Computed values

With GGA-PBE, we obtain for a (0 1 0)-oriented surface of LaPt2GeSi (No. 25) (d_slab = 6.5 Å) a density of electronic states g(E) within roughly 0.2 eV on either side of the Fermi level of 0.675 states/eV per atom.
Calculations on zinc-blende CdSe (F-43m) with r²SCAN yield an a-axis lattice constant of 6.143 Å. When it is measured, a = 6.05 Å (β (cubic)).
Calculations on a neutral Ti monovacancy (V_{Ti}) in half-Heusler titanium cobalt antimonide (supercell of 24 atoms) with r²SCAN yield an average nearest-neighbor outward relaxation at the defect site of 0.005 Å and a largest atomic shift in the host crystal of 0.024 Å.
Calculations on the (10-10) surface of VSe (P63/mmc) (6.3 Å film) with GGA-PBEsol yield a surface energy per unit area of 0.67 J/m^2.
Calculations on copper aluminate (No. 227) with GGA-PBEsol yield an E_f of -2.28 eV/atom. Experiment gives it a formation enthalpy of -1823 kJ/mol (298 K).
With PET-OMat-S+D3(BJ) (machine-learned potential), we obtain for a nanosheet of 3R-molybdenum diselenide (3-layer slab) a cleavage energy Ecl of 0.58 J/m^2.
With GGA-PBE, we obtain for Cd6Zn4S6TeSe3 (No. 1) (remark: doubtful: it includes the strain energy of another functional's geometry) an E_f of -0.60 eV/atom.
Calculations on a neutral In self-interstitial (In_{i}) in Y2Sc3InN6 (No. 8) (24-atom host supercell, chemical potentials taken from the elemental phases) with PET-OMat-S (machine-learned potential) yield a ΔEf of 9.81 eV.
With GGA-PBEsol, we obtain for a (11-20)-oriented surface of lithium bismuthate (No. 167) (d_slab = 10.8 Å) an electron affinity χ of 7.14 eV.
With PBE+D3(BJ), we obtain for a nanosheet of Sb2STe2 (No. 160) (2-layer slab) an average nearest-neighbor distance ⟨dNN⟩ of 2.894 Å, a thickness t measured between outermost atomic centres of 16.82 Å and an average spacing between neighboring layers of 9.690 Å.
With HSE06@PBE, we obtain for a (0 0 1)-oriented surface of diamond cubic silicon (No. 227) (slab thickness 5.4 Å, H-passivated) an electron affinity χ of 3.08 eV.
Calculations on Pb2FeNbO6 (No. 25) with PBEsol+U (remark: not the ground state) yield a largest atomic spin magnetic moment of 4.285 μB. As measured, PbFe0.5Nb0.5O3 (alloy, rhombohedral perovskite, R3) has an ordered moment of 0.8 μB (polycrystal, for Fe, 77 K, neutron diffraction).